Computed values

crystal & space group & case & method & remark & lowest resonant phonon-scattering frequency (sharp or broad, from the scattering phase shifts) [THz] \\
\hline
α-aluminum oxide & #167 & Cu_Al defect, charge state 0, 2 unpaired spins & r2SCAN + T-matrix & not checked against measurements; leaves out scattering by the defect's spin or reorientation & 9.1 \\
diamond (carbon) & - & Sc_C defect, q = -1 & r2SCAN + T-matrix & not checked against measurements & 4.9 \\
zinc-blende GeSi & #216 & Fe_i defect, ordered configuration, charge state 0, spin S = 2/2 & r2SCAN + T-matrix & not checked against measurements; leaves out scattering by the defect's spin or reorientation; the real, disordered material conducts heat much less well & 4.7 \\
zinc-blende aluminum arsenide & #216 & F_i defect, q = -1 & PBEsol (partly with r2SCAN force constants) + T-matrix & not checked against measurements; the defect's scattering is probably a little low; a charged defect's resonance can depend on the cell's size & 1.8 \\